First-principles data

| formula | symmetry | theory | result |
|---|---|---|---|
| ZrZn<sub>2</sub>Ge | I4/mmm | DFT-r2SCAN | intraband plasma frequency 4.20 eV; √⟨v_F²⟩ 5.86 ×10⁵ m/s; electrical resistivity times electron MFP 16.7 ×10⁻¹⁶ Ω m²; plasma frequency along the direction where it is lowest 3.50 eV; Drude plasma energy (maximum over directions) 4.51 eV; resistivity scaling figure of merit ρλ for the best axis 14.3 ×10⁻¹⁶ Ω m² |
| Ag<sub>3</sub>TaI<sub>2</sub>F<sub>6</sub> | C2/m | DFT-r2SCAN | nearest-neighbour bond length d(Ta–F) 1.91 Å; nearest-neighbour bond length d(Ag–I) 2.70 Å |